Simulation summary

cubic LaYCu2 in Fm-3m by PET-OMat-S (machine-learned potential) -> G_H 21.53 GPa, Hill-averaged Young's modulus 57.73 GPa, C11 91.00 GPa, C12 45.19 GPa, C44 20.65 GPa, Voigt-Reuss-Hill Poisson ratio ν_VRH 0.341
Ga7As2Sb5 in Cm, neutral Sb-on-Ga antisite (site 6 of 7), 42-atom cell by ωB97X (remark: doubtful: the run may have ended in a false, metastable or unconverged electronic or spin state) -> total magnetic moment per cell 0.442 Bohr magnetons, max. atomic spin moment m_s 0.049 Bohr magnetons
rhombohedral Rh2Ni3 (10-11) surface in R-3m, slab thickness = 4.5 Å by DFT-PBEsol (remark: doubtful) -> total magnetic moment per atom 0.57 μB/atom
tetragonal TiAlN in I-4m2, substitutional zirconium impurity at the titanium site, 1-in-10 replacement by r2SCAN+rVV10 (remark: doubtful: it includes the strain energy of another functional's geometry) -> substitutional energy 0.16 eV
HfZr3N2 in Amm2, S substituting for N (next to 1 Hf and 5 Zr), 1 in 8 by vdW-DF3-opt2 (remark: doubtful: it includes the strain energy of another functional's geometry) -> substitutional energy 1.41 eV
MgMn2Rh3 in P4/mmm, (110) surface, 8.5 Å film by DFT-r2SCAN -> total magnetic moment per atom 1.49 μB/atom
tetragonal AgFeI4 in I-4, substitutional selenium impurity at the iodine site, 5% Se doping by r2SCANh (remark: not the ground state) -> total magnetic moment per cell 24 Bohr magnetons, max. atomic spin moment m_s 3.757 Bohr magnetons
monoclinic CrRh2Pt3 in Cm by DFT-PBEsol -> density of states within about 0.4 eV of the Fermi energy 1.338 states/eV per atom, spin polarization near E_F 9.75 %, max. atomic spin moment m_s 0.675 Bohr magnetons
monoclinic SrP2 in P21/c by DFT-PBEsol -> formation energy -0.83 eV atom⁻¹
MoOCl4 in I4 by rev-vdW-DF2 -> volume 22.9 Å3/atom
tetragonal SrIr2In2 (100) surface in I4/mmm, slab thickness = 9.0 Å by DFT-HSE06 (remark: doubtful: it includes the strain energy of another functional's geometry) -> surface energy σ 1.05 J/m²
mullite-type Bi2Al4O9, substitutional sulfur impurity at the oxygen site (site 2 of 4), 1-in-18 replacement by DFT-HSE06 -> calculated largest gap near E_F 3.566 eV, calculated E_LUMO − E_HOMO 3.566 eV
MnGaSn, thin film exposing the (001) face, ~12 Å thick, outermost Sn replaced by In by TASK (remark: doubtful) -> workfunction 4.22 eV
W4Pt5Cu in P4/mmm, (110) surface, 7.7 Å film by DFT-HSE06 -> calculated bandgap 0.00 eV
tetragonal CeOsSi3 (100) surface in I4mm, slab thickness = 12.5 Å by r2SCAN+rVV10 (remark: doubtful: it includes the strain energy of another functional's geometry) -> surface energy σ 1.81 J/m²
Mg3CdTi4N8 in P1 by DFT-r2SCAN (remark: doubtful: the cell and its end members may not have kept one structure) -> mixing enthalpy with respect to Pna21 CdTiN2 and Pna21 MgTiN2 35.02 meV per atom